| Formula | Symmetry | Case | Functional | ¹⁴N isotropic hyperfine coupling constant [MHz] | ¹⁴N anisotropic hyperfine constant b (A∥ = a + 2b) [MHz] | CQ(¹⁴N) [MHz] | net spin within the atom's Voronoi cell [electrons] |
|---|---|---|---|---|---|---|---|
| beta-trisilicon tetranitride | - | point defect Ta_i, charge +3, spin 1, about S6 symmetry, nucleus: N with 3 Si at 1.78 to 1.80 Å and 1 Ta at 2.34 Å, 2.34 Å from the atom with the most spin, mean of 6 alike | DD-PBE0 on HSE06 geometries | -1.04 | -0.37 | -0.90 | 0.027 |
| wurtzite GaN | P63mc | Cr on Ga's site, charge 0, spin 3/2, about C1 symmetry, nucleus: N with 3 Ga at 1.95 Å and 1 Cr at 1.96 Å, 1.96 Å from the atom with the most spin | PBEsol on HSE06 geometries | -2.42 | -0.73 | -0.16 | 0.010 |